Calculated properties

iron interstitial in amorphous Si3N4, total charge +1, EF halfway between the band edges, sample mean over cells with the metal at each cell's lowest-energy site by PBEsol on r²SCAN geometries (remark: not checked against measurements; a learned potential made the glass; the guest binds to a flaw of the glass in some cells) → solution energy (against bulk Fe) 1.87 eV, solution energy (against a free Fe atom) -3.79 eV